DFT results

rev-vdW-DF2 on r2SCAN+rVV10 geometries run on amorphous carbon-doped silicon oxide (SiCOH) with a methyl/Si molar ratio of two thirds (represented by Si27C18O45H54), reaction Si-O + HBr → Si-Br + H-O of one molecule with one Si-O bond, at a typical Si–O–Si linkage of 145°, breaking bond 1.61 Å, target Si bonded to 4 O, leaving O to 2 Si (remark: not checked against measurements; the glass is a bond-switching model) finished: insertion energy of the intact molecule from the gas phase to a site beside the bond in the empty glass = -0.39 eV
rev-vdW-DF2 on r2SCAN+rVV10 geometries run on amorphous InGaZnO4, reaction In-O + H2O → In-OH + H-O of one molecule with one In-O bond, at one 2.27 Å bond picked as typical, with the attacked In bonded to 6 O, and the leaving O to 2 Ga, 1 Zn and 1 In at angles of 95°, 96° and 96° to the bond (remark: not checked against measurements; a learned potential made the glass; other bonds change too; the search is unsure in glasses with a metal) finished: insertion energy of the intact molecule from the gas phase to a site beside the bond in the empty glass = 0.43 eV
PBE0-D3(BJ) on r2SCAN+rVV10 geometries run on amorphous Si36F8O68 representing fluorosilicate glass (SiOF) with 7 at.% F, reaction Si-F + HF → Si-F + HF of one molecule with one Si-F bond, one representative site, reacting bond 1.58 Å, attacked Si coordinated by F (1.58 Å) and 3 O (1.60, 1.61, 1.61 Å), leaving F by 1 Si (remark: not checked against measurements; the glass is a bond-switching model) finished: insertion energy of the intact molecule from the gas phase to a site beside the bond in the empty glass = -0.32 eV
PBE0-D3(BJ) on r2SCAN+rVV10 geometries run on Hf2Si2O5N2 in non-crystalline form, reaction Si-N + H2O → Si-OH + H-N of one molecule with one Si-N bond, for one 1.69 Å bond between the attacked Si (bound to 3 O, 1 N) and the leaving N (bound to 1 Si, 3 Hf, at 95°, 97° and 138° to the bond), selected for a low-energy transition state (remark: not checked against measurements; a learned potential made the glass; other bonds change too; the search is unsure in glasses with a metal) finished: insertion energy of the intact molecule from the gas phase to a site beside the bond in the empty glass = -0.64 eV
PBE0-D3(BJ) on r2SCAN+rVV10 geometries run on BPSG (Si28B6P4O75 model, Si:B:P = 14:3:2), reaction P-O + HF → P-F + H-O of one molecule with one P-O bond, attack on P in one PO4 unit, breaking a representative 1.56 Å bond to the O that bridges 1 P and 1 Si at 134° (remark: not checked against measurements; the glass is a bond-switching model) finished: insertion energy of the intact molecule from the gas phase to a site beside the bond in the empty glass = -0.50 eV
rev-vdW-DF2 on r2SCAN+rVV10 geometries run on hydrogenated silicon-rich silicon nitride (SRN, a-SiN:H, H atomic fraction 13%) represented by Si52N56H16, reaction Si-N + H2O → Si-OH + H-N of one molecule with one Si-N bond, at one 1.73 Å bond picked as typical, with the attacked Si bonded to 1 H, 2 N and 1 Si, and the leaving N to 3 Si at angles of 108° and 127° to the bond (remark: not checked against measurements; the glass is a bond-switching model; other bonds change too) finished: insertion energy of the intact molecule from the gas phase to a site beside the bond in the empty glass = -0.54 eV
PBE0-D3(BJ) on r2SCAN+rVV10 geometries run on amorphous HfAl2O5, reaction Al-O + NH3 → Al-NH2 + H-O of one molecule with one Al-O bond, at one 1.83 Å bond picked for a low transition state and for a low product, with the attacked Al bonded to 4 O, and the leaving O to 2 Al and 1 Hf at angles of 109° and 132° to the bond (remark: not checked against measurements; a learned potential made the glass; other bonds change too; the search is unsure in glasses with a metal) finished: insertion energy of the intact molecule from the gas phase to a site beside the bond in the empty glass = 0.27 eV
PBE0-D3(BJ) on r2SCAN+rVV10 geometries run on non-crystalline SiBCN with 8 atom % H (represented by Si28B24N54C8H10), reaction Si-C + H2O → Si-OH + H-C of one molecule with one Si-C bond, attack at the Si of one SiN2C2 unit, 1.9 Å bond taken as typical, leaving C attached to 2 B and 2 Si at 95°, 115° and 130° to this bond (remark: not checked against measurements; the glass is a bond-switching model; this glass's gap and easiest reactions may be those of defects) finished: insertion energy of the intact molecule from the gas phase to a site beside the bond in the empty glass = -0.28 eV
PBE0-D3(BJ) on r2SCAN+rVV10 geometries run on normal-density amorphous SiO2 generated by bond switching, reaction Si-O + NH3 → Si-NH2 + H-O of one molecule with one Si-O bond, at a typical Si–O–Si linkage of 146°, breaking bond 1.61 Å, target Si bonded to 4 O, leaving O to 2 Si (remark: not checked against measurements; the glass is a bond-switching model; other bonds change too) finished: insertion energy of the intact molecule from the gas phase to a site beside the bond in the empty glass = -0.09 eV
r2SCAN+rVV10 run on phosphosilicate glass with one P to eight Si (modelled as Si32P4O74), reaction P-O + H2O → P-OH + H-O of one molecule with one P-O bond, at one 1.59 Å bond picked as typical, with the attacked P bonded to 4 O, and the leaving O to 2 P at an angle of 133° to the bond (remark: not checked against measurements; the glass is a bond-switching model) finished: insertion energy of the intact molecule from the gas phase to a site beside the bond in the empty glass = -0.60 eV
r2SCAN on r2SCAN+rVV10 geometries run on amorphous SiOC (9 at.% C, no H, modeled as Si42C10O64), reaction Si-C + NH3 → Si-NH2 + H-C of one molecule with one Si-C bond, at one 1.96 Å bond picked for a low product, with the attacked Si bonded to 3 O and 1 C, and the leaving C to 4 Si at angles of 105°, 106° and 127° to the bond (remark: not checked against measurements; the glass is a bond-switching model; other bonds change too) finished: insertion energy of the intact molecule from the gas phase to a site beside the bond in the empty glass = -0.32 eV
PBE0-D3(BJ) on r2SCAN+rVV10 geometries run on hydrogenated amorphous silicon nitride (SiN:H) with 20% H (modelled as Si44N62H26), reaction Si-H + HBr → Si-Br + H2 of one molecule with one Si-H bond, at one 1.48 Å bond picked as typical, with the attacked Si bonded to 1 H and 3 N, and the leaving H to 1 Si (remark: not checked against measurements; the glass is a bond-switching model) finished: insertion energy of the intact molecule from the gas phase to a site beside the bond in the empty glass = 0.21 eV
PBE0-D3(BJ) on r2SCAN+rVV10 geometries run on Si2N2O in non-crystalline form, reaction Si-O + NH3 → Si-NH2 + H-O of one molecule with one Si-O bond, representative scissile bond of 1.61 Å, attacked Si center bearing 1 O and 3 N, departing O 2-fold coordinated by Si with a bond angle of 163° (remark: not checked against measurements; a learned potential made the glass; other bonds change too) finished: insertion energy of the intact molecule from the gas phase to a site beside the bond in the empty glass = -0.75 eV
r2SCAN+rVV10 run on TiO2 in non-crystalline form, reaction Ti-O + NH3 → Ti-NH2 + H-O of one molecule with one Ti-O bond, representative scissile bond of 1.92 Å, attacked Ti center 6-fold coordinated by O, departing O 3-fold by Ti, angled 97° and 155° from that bond (remark: not checked against measurements; a learned potential made the glass; other bonds change too; the search is unsure in glasses with a metal) finished: insertion energy of the intact molecule from the gas phase to a site beside the bond in the empty glass = 1.54 eV
r2SCAN on r2SCAN+rVV10 geometries run on amorphous SiCN:H with a hydrogen content of 39 at.% (simulation cell Si36N22C28H54), reaction Si-CH3 + H2 → Si-H + CH4 of one molecule with one Si-CH3 bond, for cleavage of one typical Si–C bond of length 1.88 Å, Si center bound to 4 C, departing C bound to 3 H and 1 Si, angles at C of 107°, 113° and 115° to the bond (remark: not checked against measurements; the glass is a bond-switching model) finished: insertion energy of the intact molecule from the gas phase to a site beside the bond in the empty glass = -0.03 eV
r2SCAN+rVV10 run on amorphous Si3N4, reaction Si-N + H2 → Si-H + H-N of one molecule with one Si-N bond, at one 1.74 Å bond picked as typical, with the attacked Si bonded to 4 N, and the leaving N to 3 Si at angles of 109° and 130° to the bond (remark: not checked against measurements; a learned potential made the glass) finished: insertion energy of the intact molecule from the gas phase to a site beside the bond in the empty glass = 0.68 eV